Simulation summary

Al3ZnSc2 [P63/mmc], (10-10) surface plane, film thickness 4.6 Å; r2SCAN meta-GGA; surface energy 1.40 J/m²
Sn2NbS6 [R-3]; DFT (PBEsol); density of states within about 0.2 eV of the Fermi level 0.273 states/eV per atom
PdHf6As2 [P31m], Ta at the Hf position (4-fold site), 1 out of 18; r2SCAN meta-GGA; substitution energy 0.54 eV
CaH2O2-II, neutral O vacancy (5-fold site), relative to the pure elements, supercell of 40 atoms; DFT (PBEsol); formation energy 4.17 eV
Mo2Nb2CN3 [P3m1], vanadium at the Nb position (site 2 of 2), 12.5% V substitution; r2SCAN meta-GGA; lattice constant a 2.915 Å; lattice constant c 11.43 Å; mean distance from the doped site to its 6 nearest neighbours 2.203 Å; change in volume per atom -1.098 %
Pd2Au5AgHg [Cm]; PET-OMAD-S (machine-learned potential); bulk modulus 154 GPa
SnPb2SeTe2 [P3m1], neutral Se-on-Te antisite defect (next to 3 Pb and 3 Sn), relative to the pure elements, supercell of 24 atoms; DFT-LDA (remark: doubtful: it includes the strain energy of another functional's geometry); formation energy -0.17 eV
YLaSbO2 [I4mm], (100) surface plane, film thickness 9.8 Å; HSE06 hybrid DFT; computed band gap 0.00 eV
UO2Cl2 [R-3m]; rVV10; computed band gap 1.93 eV
Na [Im-3m], substitutional Cd atom, 1 out of 32; MS-B86bl; density of states within about 0.4 eV of the Fermi level 0.480 states/eV per atom
Au5Ag3In6Sn2 [Pmm2], neutral Sn-on-In antisite (site 1 of 4), 32-atom cell; r2SCAN meta-GGA; mean outward shift of the defect site's first shell of neighbours 0.067 Å; largest shift of a host atom 0.311 Å
Ag2HgGeSe4 [I-42m], (100) surface, 14.7 Å film; r²SCAN+D3(BJ); surface energy 0.55 J/m²
Ni3La2MgSb4 [P-4m2], neutral La vacancy, 30-site supercell; r2SCAN meta-GGA; density of states within about 0.4 eV of the Fermi level 0.416 states/eV per atom
Ta4CN [C2/m], neutral Ta vacancy (next to 2 C and 1 N), 36-atom cell, from the pure elements; HSE06 hybrid DFT (remark: doubtful: it includes the strain energy of another functional's geometry); formation energy 3.94 eV
Al8Cr4Lu [I4/mmm], neutral H interstitial defect, 26-site supercell; mBEEF; density of states within about 0.4 eV of the Fermi level 0.501 states/eV per atom; spin polarisation near the Fermi level -11.68 %; largest spin moment on one atom 1.146 μB
Rh3Si [I4/mcm], (101) surface plane, film thickness 10.8 Å; HSEsol; density of states within about 0.2 eV of the Fermi level 0.561 states/eV per atom